Calculated properties

* TiFe3O6 (P1, No. 1): r2SCAN+U lead of parallel spins over the best other order -90.4 meV per magnetic atom
* Ac7CoN2 (P-3m1): r2SCAN formation energy -0.48 eV per atom